Relaxed structures from a DFT study of these cases:
- an N vacancy with added H near the interface of Al2SiO5 on GaN(0001)
- an N vacancy near the interface of Al2SiO5 on GaN(0001)

They can include metastable forms and reference structures, such as a clean host or a free molecule. Learned potentials proposed many of the starting structures, and made any amorphous part.

A periodic cell (Al30Ga75H5N74O76Si15, charge -4), relaxed in r2SCAN:
275
Lattice="11.4785 0 0 -0.4415 11.47 0 0.5053 -0.5656 23.5528" pbc="T T T"
N 3.616 0.866 0.04
N 4.926 6.313 0.006
N 0.456 1.674 0.056
N 2.727 3.836 0.082
N 8.117 5.57 0.093
N 10.442 7.839 0.052
N 7.264 8.595 0.079
N 9.367 10.854 0.077
Ga 8.452 0.703 0.517
Ga 5.388 1.498 0.478
Ga 7.584 3.753 0.564
Ga 4.484 4.527 0.572
Ga 9.956 6.034 0.63
Ga 6.671 6.819 0.641
Ga 5.836 9.79 0.593
Ga 2.798 10.49 0.612
Ga 2.257 2.123 0.69
Ga 10.741 3.052 0.671
Ga 1.635 5.368 0.683
Ga 3.281 7.428 0.671
Ga 0.896 8.362 0.718
Ga 9.017 9.028 0.71
Ga -0.354 11.392 0.717
N 8.466 0.668 2.491
N 5.4 1.435 2.468
N 7.596 3.732 2.525
N 2.292 2.156 2.624
N 10.689 2.968 2.611
N 4.508 4.474 2.557
N 9.832 6.027 2.591
N 6.721 6.791 2.598
N 8.947 9.078 2.636
N 5.84 9.865 2.552
N 2.746 10.595 2.579
N -0.353 11.369 2.64
N 1.415 5.233 2.694
N 3.617 7.529 2.659
N 0.53 8.33 2.699
Ga 6.708 0.172 3.174
Ga 3.647 0.898 3.199
Ga 8.91 2.451 3.175
Ga 5.83 3.214 3.166
Ga 2.75 3.962 3.222
Ga 8.054 5.518 3.189
Ga 4.943 6.262 3.196
Ga 7.157 8.578 3.208
Ga 4.068 9.312 3.199
Ga 9.349 10.874 3.23
Ga 0.527 1.685 3.263
Ga 11.141 4.748 3.253
Ga 1.858 7.031 3.283
Ga 10.269 7.805 3.265
Ga 0.991 10.1 3.271
N 6.72 0.167 5.141
N 8.922 2.446 5.139
N 5.837 3.212 5.132
N 3.636 0.914 5.165
N 0.535 1.681 5.213
N 2.752 3.961 5.19
N 11.127 4.742 5.208
N 8.048 5.51 5.155
N 4.954 6.265 5.165
N 1.86 7.044 5.241
N 10.251 7.812 5.221
N 7.155 8.58 5.169
N 4.071 9.34 5.173
N 0.985 10.119 5.225
N 9.362 10.873 5.182
Ga 8.481 0.674 5.803
Ga 5.393 1.439 5.787
Ga 2.312 2.185 5.827
Ga 10.681 2.958 5.809
Ga 7.599 3.722 5.772
Ga 4.516 4.488 5.791
Ga 1.429 5.247 5.81
Ga 9.809 6.024 5.809
Ga 6.711 6.786 5.78
Ga 3.643 7.551 5.805
Ga 0.546 8.331 5.846
Ga 8.918 9.088 5.818
Ga 5.827 9.854 5.801
Ga 2.757 10.608 5.839
Ga 11.567 -0.1 5.854
N 5.382 1.45 7.743
N 7.601 3.726 7.736
N 4.504 4.5 7.749
N 6.707 6.792 7.739
N 11.558 -0.106 7.825
N 8.495 0.676 7.763
N 2.3 2.186 7.802
N 10.692 2.962 7.767
N 1.433 5.26 7.77
N 9.826 6.032 7.759
N 3.648 7.556 7.763
N 0.561 8.349 7.81
N 8.926 9.09 7.778
N 5.826 9.861 7.764
N 2.747 10.606 7.809
Ga 8.047 5.525 8.324
Ga 6.717 0.186 8.363
Ga 3.639 0.911 8.427
Ga 0.52 1.681 8.422
Ga 8.93 2.46 8.391
Ga 5.824 3.234 8.369
Ga 2.75 3.987 8.398
Ga 11.149 4.746 8.372
Ga 4.946 6.274 8.406
Ga 1.89 7.05 8.394
Ga 10.27 7.822 8.386
Ga 7.154 8.575 8.378
Ga 4.069 9.321 8.441
Ga 0.989 10.13 8.495
Ga 9.345 10.86 8.46
N 6.713 0.219 10.297
N 5.818 3.255 10.323
N 11.165 4.748 10.336
N 8.068 5.545 10.26
N 1.906 7.048 10.339
N 10.305 7.811 10.336
N 7.148 8.562 10.322
N 3.639 0.91 10.407
N 0.498 1.679 10.4
N 8.942 2.481 10.364
N 2.742 3.993 10.375
N 4.942 6.254 10.374
N 4.076 9.295 10.404
N 0.985 10.165 10.528
N 9.307 10.848 10.456
Ga 5.401 1.461 10.946
Ga 2.285 2.195 10.899
Ga 7.596 3.788 10.857
Ga 9.828 6.036 10.857
Ga 6.714 6.78 10.9
Ga 0.59 8.318 10.947
Ga 5.849 9.877 10.907
Ga 8.439 0.708 11.002
Ga 10.693 2.997 10.99
Ga 4.501 4.499 11.027
Ga 1.439 5.293 10.951
Ga 8.908 9.011 11.042
Ga 11.485 -0.078 11.103
Ga 3.649 7.521 11.117
Ga 2.82 10.589 11.133
H 8.961 8.628 12.526
O 6.045 10.308 12.629
O 7.557 3.858 12.714
O 9.788 5.693 12.722
O 6.848 6.449 12.704
O 5.446 1.82 12.818
O 2.228 2.126 12.777
O 0.986 8.172 12.772
O 8.333 1.111 12.885
O 11.089 3.175 12.92
O 4.184 4.174 12.91
O 1.2 5.47 12.865
O 3.595 7.109 12.913
O 3.363 10.489 12.906
O 11.059 0.397 12.976
Al 7.092 2.29 13.416
Al 0.608 1.798 13.527
Al 11.154 4.855 13.465
Al 8.183 5.453 13.505
Al 3.865 2.272 13.606
Al 2.155 6.694 13.77
Al 9.491 0.246 13.966
Si 6.464 10.098 14.127
O 8.15 10.137 14.063
Si 0.571 8.849 14.181
Al 6.371 7.079 14.31
Si 4.295 4.795 14.426
O 1.35 10.242 14.406
Si 2.889 10.838 14.383
O 10.514 8.909 14.484
O 8.145 7.084 14.643
O 3.446 0.939 14.677
O 5.96 8.679 14.696
O 8.684 4.524 14.91
O 5.57 5.63 14.853
Al 8.855 8.677 14.876
O 7.064 2.436 15.084
O 4.098 3.289 15.136
O 2.955 5.529 15.055
O 1.173 7.579 15.089
O 6.468 -0.25 15.17
O 0.766 1.728 15.203
O 11.174 5.27 15.234
O 9.691 0.794 15.565
O 3.558 10.303 15.84
Si 9.752 4.774 16.01
Al 0.098 6.752 16.407
O 8.685 9.303 16.447
Al 1.008 0.781 16.559
Si 6.613 2.444 16.575
Al 5.632 -0.34 16.675
Al 3.561 2.401 16.718
O 5.241 1.531 16.82
O 10.126 3.363 16.766
O 0.729 10.544 16.814
O 1.804 3.502 16.866
Al 2.816 5.033 16.902
O 9.72 6.115 16.958
Al 9.451 1.473 17.106
O 6.558 3.895 17.22
O 2.636 0.968 17.301
O 1.513 6.184 17.291
O 11.179 8.121 17.415
Al 2.661 10.667 17.378
O 7.677 1.558 17.502
O 3.969 6.587 17.516
Al 0.265 3.224 17.602
O 6.777 6.752 17.702
O 3.974 3.86 17.761
O 6.546 10.147 17.777
O 11.329 1.391 17.874
Si 0.394 9.419 17.946
Si 8.165 9.726 17.864
O 2.048 9.084 18.122
Al 2.511 7.366 18.218
O 4.212 10.829 18.214
O 9.34 -0.252 18.309
Al 8.472 6.718 18.259
Si 5.358 6.873 18.44
Al 5.524 4.072 18.61
O 8.462 8.44 18.815
O 11.339 4.099 19.026
O 4.955 8.291 19.106
O 9.208 2.519 19.163
Al 5.418 10.023 19.21
O 11.247 10.213 19.162
Al 10.761 0.173 19.268
O 8.866 5.275 19.267
Al 7.57 1.737 19.386
O 5.342 5.6 19.496
O 6.235 2.834 19.626
Si 9.814 4.032 19.586
O 2.103 6.881 19.756
O 7.055 0.122 20.009
O 10.68 0.899 20.918
O 5.345 9.975 21.05
O 1.725 -0.359 21.21
O 10.164 3.685 21.198
O 11.519 5.932 21.246
Si 2.44 6.382 21.201
O 7.767 2.092 21.271
O 1.424 2.582 21.3
O 2.312 4.751 21.269
O 2.925 9.075 21.293
O 8.018 9.842 21.313
O 4.631 2.742 21.355
O 9.379 7.374 21.357
O 6.323 7.518 21.354
O 0.244 8.635 21.368
Si 6.275 2.997 21.497
O 6.712 4.547 21.474
O 4.021 6.694 21.497
Si 6.735 10.782 21.479
Al 0.466 4.256 21.621
Al 5.647 5.908 21.611
Al 9.484 2.099 21.662
Al 7.905 8.143 21.747
Al 4.565 8.456 21.671
Al 0.859 1.001 21.762
Al 3.05 3.228 21.807
Si 10.902 7.294 21.834
Si 1.505 9.607 21.784
H 1.822 7.013 22.35
H 4.043 0.287 22.575
H 8.581 5.031 22.625
H 9.89 10.214 22.611
N 7.182 -0.332 23.228
N 6.34 2.703 23.378
N 9.488 1.93 23.501
N 11.777 4.21 23.535
N 4.632 8.696 23.545
N 1.471 9.691 23.533

A periodic cell (Al30Ga75H5N74O76Si15, charge -3, net moment 1 μB), relaxed in r2SCAN:
275
Lattice="11.4785 0 0 -0.4415 11.47 0 0.5053 -0.5656 23.5528" pbc="T T T"
N 3.573 0.942 0.05
N 4.882 6.363 0.033
N 10.378 7.8 0.026
N 1.008 10.082 0.002
N 0.467 1.629 0.08
N 8.055 5.556 0.101
N 7.259 8.601 0.084
N 9.387 10.842 0.08
N 2.628 4.02 0.155
Ga 8.459 0.679 0.518
Ga 5.373 1.512 0.487
Ga 7.555 3.74 0.579
Ga 4.45 4.568 0.609
Ga 9.901 6.007 0.609
Ga 5.889 9.856 0.594
Ga 2.784 10.533 0.604
Ga 2.229 2.216 0.709
Ga 10.68 2.954 0.68
Ga 1.293 5.401 0.742
Ga 6.661 6.832 0.654
Ga 3.509 7.673 0.691
Ga 0.994 7.935 0.687
Ga 9.029 9.014 0.702
Ga -0.293 11.299 0.699
N 8.487 0.652 2.499
N 5.412 1.431 2.479
N 7.607 3.719 2.541
N 2.307 2.159 2.636
N 10.698 2.938 2.625
N 4.523 4.481 2.585
N 9.846 6 2.585
N 6.746 6.785 2.609
N 8.982 9.058 2.635
N 5.874 9.867 2.561
N 2.779 10.59 2.575
N -0.32 11.336 2.633
N 1.437 5.209 2.739
N 3.687 7.543 2.701
N 0.605 8.273 2.65
Ga 6.73 0.173 3.183
Ga 3.657 0.894 3.198
Ga 8.919 2.434 3.186
Ga 5.841 3.209 3.177
Ga 2.769 3.951 3.244
Ga 8.074 5.507 3.193
Ga 4.985 6.259 3.232
Ga 10.323 7.778 3.226
Ga 7.19 8.573 3.209
Ga 4.108 9.332 3.229
Ga 1.023 10.053 3.228
Ga 9.378 10.856 3.219
Ga 0.543 1.655 3.258
Ga 11.147 4.725 3.264
Ga 1.917 7.008 3.297
N 8.937 2.436 5.15
N 5.854 3.204 5.143
N 6.738 0.164 5.15
N 3.651 0.907 5.169
N 0.553 1.666 5.213
N 2.776 3.95 5.212
N 11.145 4.727 5.216
N 8.068 5.502 5.162
N 4.981 6.254 5.193
N 10.285 7.801 5.197
N 7.179 8.574 5.174
N 4.096 9.343 5.195
N 1.008 10.097 5.201
N 9.383 10.864 5.177
N 1.894 7.031 5.252
Ga 11.592 -0.12 5.838
Ga 8.503 0.662 5.803
Ga 5.407 1.431 5.791
Ga 2.328 2.174 5.83
Ga 10.7 2.943 5.809
Ga 7.617 3.715 5.777
Ga 4.536 4.478 5.807
Ga 1.449 5.236 5.812
Ga 9.832 6.018 5.801
Ga 6.737 6.781 5.789
Ga 3.671 7.547 5.814
Ga 0.573 8.318 5.839
Ga 8.949 9.075 5.803
Ga 5.855 9.85 5.809
Ga 2.768 10.6 5.837
N 5.396 1.443 7.746
N 7.617 3.718 7.74
N 6.725 6.787 7.745
N 11.576 -0.115 7.815
N 8.512 0.669 7.762
N 2.314 2.179 7.806
N 10.707 2.953 7.767
N 4.521 4.493 7.761
N 1.448 5.254 7.771
N 9.843 6.026 7.752
N 3.666 7.551 7.769
N 0.579 8.343 7.805
N 8.946 9.082 7.768
N 5.846 9.856 7.769
N 2.759 10.601 7.809
Ga 8.064 5.519 8.323
Ga 6.733 0.183 8.363
Ga 3.653 0.905 8.426
Ga 0.534 1.672 8.415
Ga 8.946 2.453 8.39
Ga 5.84 3.227 8.374
Ga 2.764 3.982 8.4
Ga 11.164 4.741 8.367
Ga 4.963 6.269 8.41
Ga 1.906 7.043 8.391
Ga 10.287 7.815 8.38
Ga 7.174 8.57 8.377
Ga 4.085 9.317 8.438
Ga 9.362 10.851 8.45
Ga 1.002 10.123 8.49
N 6.725 0.219 10.294
N 5.829 3.251 10.323
N 11.175 4.746 10.328
N 8.079 5.541 10.256
N 1.913 7.046 10.333
N 10.315 7.808 10.327
N 7.159 8.562 10.32
N 3.649 0.907 10.402
N 0.508 1.676 10.391
N 8.954 2.478 10.36
N 2.752 3.992 10.373
N 4.953 6.252 10.374
N 4.085 9.294 10.398
N 9.316 10.847 10.444
N 0.991 10.164 10.52
Ga 5.411 1.457 10.948
Ga 2.295 2.194 10.893
Ga 7.607 3.785 10.858
Ga 9.838 6.034 10.855
Ga 6.726 6.777 10.899
Ga 0.597 8.314 10.942
Ga 5.858 9.876 10.905
Ga 8.448 0.706 11.002
Ga 10.704 2.996 10.984
Ga 4.513 4.497 11.029
Ga 1.447 5.291 10.95
Ga 8.919 9.009 11.038
Ga 11.491 -0.078 11.093
Ga 3.656 7.52 11.113
Ga 2.828 10.586 11.127
H 8.988 8.633 12.519
O 6.04 10.324 12.622
O 7.563 3.856 12.709
O 9.789 5.689 12.713
O 6.848 6.445 12.698
O 5.45 1.821 12.812
O 2.232 2.123 12.765
O 0.978 8.176 12.762
O 8.338 1.115 12.878
O 11.095 3.173 12.903
O 4.187 4.174 12.904
O 1.198 5.47 12.856
O 3.589 7.108 12.903
O 3.357 10.481 12.895
O 11.063 0.397 12.957
Al 7.096 2.291 13.42
Al 0.613 1.796 13.518
Al 11.154 4.853 13.463
Al 8.185 5.455 13.502
Al 3.867 2.271 13.603
Al 2.151 6.696 13.768
Al 9.493 0.247 13.964
O 8.149 10.139 14.047
Si 6.463 10.104 14.119
Si 0.564 8.853 14.174
Al 6.37 7.079 14.306
Si 4.291 4.796 14.422
O 1.343 10.246 14.39
Si 2.884 10.836 14.373
O 10.508 8.916 14.476
O 8.144 7.085 14.632
O 3.444 0.936 14.66
O 5.958 8.682 14.679
O 5.567 5.63 14.846
O 8.682 4.525 14.905
Al 8.85 8.68 14.87
O 2.95 5.532 15.045
O 7.046 2.453 15.085
O 4.085 3.292 15.13
O 1.165 7.582 15.079
O 6.466 -0.243 15.162
O 0.761 1.726 15.191
O 11.168 5.273 15.226
O 9.678 0.807 15.56
O 3.551 10.304 15.829
Si 9.747 4.779 16.008
Al 0.08 6.765 16.401
O 8.668 9.311 16.435
Al 0.994 0.791 16.558
Si 6.598 2.454 16.578
Al 5.625 -0.326 16.665
Al 3.546 2.412 16.72
O 5.224 1.542 16.812
O 10.116 3.375 16.773
O 0.718 10.552 16.802
O 1.787 3.507 16.864
Al 2.797 5.039 16.892
O 9.716 6.128 16.947
Al 9.43 1.462 17.114
O 6.547 3.899 17.239
O 2.626 0.976 17.292
O 1.499 6.192 17.273
O 11.171 8.135 17.414
Al 2.653 10.675 17.365
O 7.652 1.562 17.505
O 3.959 6.603 17.507
Al 0.25 3.231 17.61
O 6.762 6.762 17.697
O 3.957 3.876 17.755
O 6.539 10.161 17.771
O 11.318 1.4 17.873
Si 0.386 9.435 17.944
Si 8.157 9.736 17.854
O 2.041 9.095 18.114
Al 2.494 7.377 18.195
O 4.204 10.84 18.201
O 9.342 -0.246 18.291
Al 8.46 6.73 18.251
Si 5.344 6.886 18.434
Al 5.499 4.085 18.615
O 8.451 8.452 18.806
O 11.322 4.093 19.043
O 4.947 8.3 19.115
O 9.179 2.518 19.159
O 8.839 5.273 19.242
Al 5.407 10.032 19.193
O 11.256 10.237 19.163
Al 10.751 0.185 19.271
Al 7.534 1.771 19.395
O 5.323 5.617 19.5
Si 9.784 4.032 19.576
O 6.171 2.842 19.656
O 2.08 6.861 19.723
O 7.084 0.148 20.013
O 10.674 0.915 20.923
O 5.336 10.014 21.027
O 10.11 3.691 21.188
O 11.493 5.928 21.247
Si 2.411 6.428 21.185
O 1.702 -0.393 21.281
O 7.729 2.137 21.289
O 1.423 2.591 21.328
O 9.336 7.359 21.314
O 2.914 9.066 21.252
O 8.007 9.848 21.329
O 4.58 2.787 21.426
O 2.259 4.81 21.356
O 6.294 7.543 21.366
O 0.208 8.622 21.363
Si 6.233 3.022 21.523
O 6.665 4.573 21.502
O 3.993 6.716 21.498
Si 6.732 10.802 21.473
Al 0.403 4.245 21.618
Al 5.61 5.935 21.599
Al 4.565 8.489 21.635
Al 9.453 2.103 21.666
Al 7.888 8.149 21.747
Al 0.855 0.998 21.778
Si 10.851 7.283 21.822
Si 1.495 9.554 21.803
Al 3.006 3.299 21.867
H 1.781 7.108 22.294
H 4.006 0.357 22.583
H 8.519 5.013 22.633
H 9.902 10.2 22.614
N 7.18 -0.303 23.228
N 6.293 2.731 23.409
N 9.436 1.897 23.505
N 11.609 4.082 23.505
N 4.693 8.83 23.512

A periodic cell (Al30Ga75H5N74O76Si15), relaxed in r2SCAN:
275
Lattice="11.4785 0 0 -0.4415 11.47 0 0.5053 -0.5656 23.5528" pbc="T T T"
N 3.629 0.917 0.037
N 1.031 10.218 0.018
N 0.452 1.645 0.092
N 2.702 3.852 0.071
N 8.056 5.57 0.093
N 4.793 6.365 0.057
N 10.488 7.828 0.119
N 7.274 8.537 0.055
N 9.393 10.831 0.082
Ga 8.48 0.705 0.492
Ga 5.417 1.498 0.482
Ga 7.569 3.735 0.551
Ga 4.457 4.537 0.615
Ga 9.889 6.016 0.647
Ga 5.912 9.83 0.559
Ga 2.847 10.581 0.62
Ga 2.253 2.122 0.704
Ga 10.663 2.97 0.681
Ga 1.413 5.114 0.697
Ga 6.614 6.809 0.652
Ga 3.446 7.693 0.689
Ga 9.005 9.02 0.722
Ga -0.329 11.354 0.736
Ga 0.945 8.349 0.753
N 8.488 0.679 2.478
N 5.415 1.437 2.475
N 7.606 3.734 2.522
N 5.87 9.874 2.53
N 2.299 2.175 2.631
N 10.693 2.972 2.619
N 4.505 4.493 2.58
N 1.435 5.271 2.622
N 9.833 6.035 2.593
N 6.719 6.791 2.601
N 8.956 9.081 2.638
N 2.773 10.616 2.58
N 3.653 7.572 2.67
N 0.566 8.347 2.686
N -0.337 11.367 2.653
Ga 6.733 0.18 3.17
Ga 3.664 0.921 3.209
Ga 8.911 2.457 3.185
Ga 5.839 3.221 3.163
Ga 2.758 3.975 3.232
Ga 11.142 4.759 3.243
Ga 8.051 5.518 3.192
Ga 4.954 6.277 3.218
Ga 7.166 8.579 3.209
Ga 4.107 9.356 3.226
Ga 9.358 10.88 3.228
Ga 0.533 1.688 3.265
Ga 1.893 7.063 3.273
Ga 10.29 7.817 3.252
Ga 1.018 10.12 3.281
N 6.73 0.177 5.135
N 8.927 2.457 5.141
N 5.84 3.223 5.127
N 3.642 0.93 5.169
N 0.542 1.69 5.21
N 2.749 3.978 5.182
N 11.146 4.753 5.183
N 8.053 5.518 5.151
N 4.959 6.277 5.173
N 1.874 7.05 5.22
N 10.268 7.823 5.203
N 7.162 8.587 5.165
N 4.085 9.36 5.183
N 1 10.128 5.224
N 9.369 10.883 5.177
Ga 11.574 -0.093 5.844
Ga 8.489 0.683 5.8
Ga 5.404 1.45 5.783
Ga 2.316 2.198 5.824
Ga 10.689 2.97 5.797
Ga 7.601 3.732 5.771
Ga 4.519 4.498 5.789
Ga 1.436 5.263 5.815
Ga 9.819 6.033 5.79
Ga 6.719 6.796 5.784
Ga 3.653 7.566 5.808
Ga 0.559 8.339 5.838
Ga 8.927 9.094 5.806
Ga 5.845 9.865 5.806
Ga 2.767 10.623 5.845
N 5.388 1.457 7.732
N 10.696 2.973 7.747
N 7.602 3.73 7.725
N 4.506 4.505 7.74
N 9.83 6.034 7.732
N 6.71 6.799 7.734
N 11.563 -0.097 7.807
N 8.498 0.684 7.75
N 2.306 2.198 7.791
N 1.436 5.27 7.759
N 3.649 7.566 7.755
N 0.567 8.358 7.793
N 8.929 9.094 7.76
N 5.834 9.868 7.76
N 2.753 10.617 7.806
Ga 8.051 5.529 8.314
Ga 6.72 0.194 8.357
Ga 3.647 0.924 8.416
Ga 0.523 1.694 8.399
Ga 8.934 2.47 8.378
Ga 5.826 3.242 8.366
Ga 2.753 4 8.394
Ga 11.15 4.756 8.361
Ga 4.946 6.28 8.399
Ga 1.892 7.059 8.389
Ga 10.272 7.822 8.364
Ga 7.158 8.58 8.378
Ga 4.076 9.328 8.437
Ga 9.346 10.865 8.433
Ga 0.991 10.139 8.473
N 8.066 5.543 10.24
N 6.712 0.225 10.281
N 8.943 2.488 10.34
N 5.814 3.26 10.311
N 11.161 4.755 10.31
N 1.894 7.059 10.322
N 10.299 7.811 10.301
N 7.143 8.572 10.321
N 3.642 0.923 10.382
N 0.501 1.691 10.364
N 2.737 4.006 10.36
N 4.934 6.262 10.357
N 4.071 9.305 10.392
N 9.304 10.855 10.412
N 0.977 10.175 10.485
Ga 9.822 6.039 10.848
Ga 5.406 1.464 10.946
Ga 2.287 2.207 10.879
Ga 7.593 3.789 10.857
Ga 1.429 5.304 10.943
Ga 6.712 6.778 10.886
Ga 0.573 8.326 10.927
Ga 5.843 9.886 10.917
Ga 11.482 -0.067 11.044
Ga 8.438 0.714 10.973
Ga 10.694 3.005 10.968
Ga 4.5 4.508 11.023
Ga 8.912 9.017 11.018
Ga 3.636 7.527 11.105
Ga 2.81 10.602 11.103
H 9.055 8.664 12.498
O 6 10.357 12.63
O 2.236 2.086 12.743
O 7.556 3.828 12.706
O 9.77 5.667 12.694
O 6.824 6.41 12.672
O 0.924 8.21 12.738
O 8.346 1.087 12.844
O 5.46 1.81 12.81
O 1.168 5.471 12.839
O 11.079 0.367 12.897
O 11.094 3.158 12.873
O 4.171 4.16 12.885
O 3.559 7.102 12.887
O 3.307 10.54 12.872
Al 7.113 2.263 13.432
Al 0.607 1.776 13.49
Al 11.13 4.836 13.458
Al 8.169 5.433 13.495
Al 3.869 2.252 13.581
Al 2.142 6.662 13.769
Al 9.505 0.18 13.887
O 8.14 10.089 14.015
Si 6.454 10.079 14.112
Si 0.543 8.849 14.17
Al 6.347 7.057 14.274
Si 4.286 4.774 14.409
O 1.334 10.231 14.418
Si 2.861 10.845 14.369
O 10.493 8.904 14.528
O 8.123 7.05 14.602
O 5.923 8.655 14.635
O 3.456 0.945 14.69
O 5.553 5.614 14.833
O 8.673 4.494 14.893
Al 8.826 8.64 14.866
O 2.924 5.478 15.024
O 7.124 2.383 15.11
O 4.119 3.264 15.108
O 1.156 7.563 15.05
O 6.509 -0.292 15.2
O 0.758 1.712 15.156
O 11.133 5.264 15.222
O 9.71 0.738 15.473
O 3.55 10.302 15.812
Si 9.718 4.76 16.012
Al 11.527 6.765 16.366
O 8.522 9.195 16.441
Al 1.028 0.875 16.575
Si 6.682 2.445 16.605
Al 5.609 -0.359 16.661
Al 3.658 2.336 16.659
O 5.32 1.501 16.842
O 10.063 3.378 16.835
O 0.695 10.622 16.836
O 1.677 3.499 16.886
Al 2.725 4.967 16.86
O 9.671 6.114 16.948
Al 9.473 1.337 17.022
O 6.537 3.895 17.239
O 1.463 6.178 17.244
O 2.667 0.99 17.287
Al 2.618 10.672 17.332
O 11.139 8.156 17.361
O 3.932 6.556 17.453
O 7.784 1.642 17.581
Al 11.658 3.271 17.682
O 3.928 3.816 17.7
O 6.707 6.736 17.762
O 11.279 1.417 17.891
Si 0.363 9.443 17.917
Si 8.135 9.693 17.874
O 6.52 10.15 17.866
O 2.018 9.083 18.046
Al 2.481 7.375 18.094
O 9.395 -0.304 18.202
Al 8.426 6.734 18.222
O 4.169 10.788 18.185
Si 5.264 6.808 18.44
Al 5.45 4.039 18.598
O 8.445 8.426 18.853
O 11.326 4.204 19.107
Al 5.297 9.878 19.141
O 4.817 8.196 19.164
O 11.257 10.193 19.19
Al 10.747 0.145 19.264
O 8.827 5.363 19.317
Al 7.583 1.84 19.458
O 9.217 2.616 19.46
O 5.176 5.558 19.518
O 6.158 2.829 19.647
Si 9.798 4.157 19.665
O 2.089 6.951 19.668
O 7.463 0.222 20.148
O 10.665 0.916 20.91
O 5.449 10.014 20.938
O 2.419 4.608 21.047
Si 2.326 6.216 21.004
O 1.728 -0.324 21.262
O 10.202 3.893 21.29
O 2.965 9.171 21.267
O 7.707 2.278 21.376
O 4.61 2.479 21.429
O 1.386 2.556 21.372
O 9.518 7.209 21.406
O 6.245 7.478 21.378
O 0.309 8.667 21.421
O 8.082 9.689 21.371
Si 6.876 10.737 21.448
Al 9.456 2.204 21.547
O 6.461 4.559 21.538
O 0.637 6.11 21.529
Si 6.194 2.978 21.554
Al 5.443 5.924 21.635
O 3.766 6.739 21.606
Al 4.571 8.514 21.61
Al 0.511 4.184 21.654
Al 7.941 7.988 21.71
Al 0.788 0.98 21.799
Al 3.069 3.123 21.779
Si 1.561 9.662 21.811
Si 11.018 7.352 21.942
H 4.075 0.358 22.57
H 8.545 5.033 22.625
H 9.897 10.185 22.616
N 7.227 -0.353 23.217
H 2.315 5.713 23.329
N 9.466 1.925 23.435
N 6.293 2.727 23.452
N 11.656 4.13 23.543
N 4.684 8.809 23.498
